Simulation summary

compound	space group	method	me* [m_0]
CmVS3	Pnma	r²SCAN	0.84